At the PBEsol level, Bi incorporated on the Al sublattice in chalcopyrite silver aluminium telluride (1 out of 8) shows a computed largest eigenvalue gap in the neighborhood of the Fermi level of 1.006 eV and a computed E_LUMO − E_HOMO of 1.006 eV. As measured, undoped AgAlTe2 (chalcopyrite, I-42d) has a band gap of 2.2 eV. According to r²SCAN, a substitutional P impurity at the Se site (P_Se) (next to 1 Ba, 3 Sn and 2 Sr) in ordered Ba0.5Sr0.5SnSe2 (P2/m, monoclinic) (site fraction 1/16) has a computed largest eigenvalue gap in the neighborhood of the Fermi level of 1.137 eV and a computed E_LUMO − E_HOMO of 0.000 eV.